Simulation summary

## TiAgAl2 [P4mm, tetragonal], (110)-oriented surface, film thickness 4.2 Å
DFT (LDA) results
remark: doubtful: it includes the strain energy of another functional's geometry
surface formation energy: 1.5 J/m^2

## Ru [R-3m], (0001) surface, 10.7 Å film
optB86b-vdW results
surface formation energy: 2.9 J/m^2